Calculations on the (100) surface plane of rutile chromium(IV) oxide (6.7 Å film) with vdW-DF-cx yield a total magnetic moment per atom of 0.67 μB per atom.